Simulation summary

[r²SCAN ΔSCF on r²SCAN+rVV10 geometries] HfO₂(1̄11) (monoclinic, clean surface), I atom (in I3Ti; bonded to Ti, and to 2 Hf of the surface) of reacted TiI4 (split into I3Ti (on Hf and O) and I (on Hf)), adsorption density 0.76 nm⁻² (remark: its lab check passed, but had no case like this; other products may be lower): I 3d5/2 BE (vs. E_vac of the adsorbate-free surface, one-point calibration to experiment) = 624.77 eV